DFT results

DFT (r2SCAN) run on orthorhombic Pt5Mg2Si in Pbam finished: imaginary part of the interband dielectric function at 3 eV = 13, imaginary part of the interband dielectric function at 5 eV = 6.7
DFT (r2SCAN) run on rhombohedral ZnRh2Sr in R-3m finished: imaginary part of the interband dielectric function at 0.5 eV = 48, imaginary part of the interband dielectric function at 0.75 eV = 64, imaginary part of the interband dielectric function at 1 eV = 30, imaginary part of the interband dielectric function at 1.25 eV = 24, imaginary part of the interband dielectric function at 1.5 eV = 17, imaginary part of the interband dielectric function at 2 eV = 11
DFT (r2SCAN) run on MnPd4Au4 in I4/mmm finished: imaginary part of the interband dielectric function at 3 eV = 13, imaginary part of the interband dielectric function at 5 eV = 5.0
r2SCAN+rVV10 run on rhombohedral GaYTe2 in R-3m finished: imaginary part of the interband dielectric function at 3 eV = 22, imaginary part of the interband dielectric function at 5 eV = 12
DFT (r2SCAN) run on orthorhombic Mo5V6Nb in Cmmm finished: imaginary part of the interband dielectric function at 0.5 eV = 68, imaginary part of the interband dielectric function at 0.75 eV = 36, imaginary part of the interband dielectric function at 1 eV = 29, imaginary part of the interband dielectric function at 1.25 eV = 26, imaginary part of the interband dielectric function at 1.5 eV = 28, imaginary part of the interband dielectric function at 2 eV = 28
r2SCAN+rVV10 run on monoclinic La6As3P2O in C2/m finished: imaginary part of the interband dielectric function at 3 eV = 7.0, imaginary part of the interband dielectric function at 5 eV = 7.8
DFT (r2SCAN) run on monoclinic InZn3Ir2Ca2 in Cm finished: imaginary part of the interband dielectric function at 3 eV = 8.9, imaginary part of the interband dielectric function at 5 eV = 4.3
DFT (r2SCAN) run on orthorhombic Pt3Pd2W in Cmmm finished: imaginary part of the interband dielectric function at 3 eV = 24, imaginary part of the interband dielectric function at 5 eV = 6.2